First-principles data

DFT-r2SCAN predicts that B on C's site with added H near the interface of SiO2 on the polar faces of 4H-SiC (6.4 Å into the 4H-SiC from interface 1, the Si face, (0001), of 4H-SiC against SiO2) (remark: one site in one model; one charge is only metastable; the same calculation in HSE06 missed its lab check) has an E(0/-1) − EV in terms of the 4H-SiC valence band edge of 3.03 eV.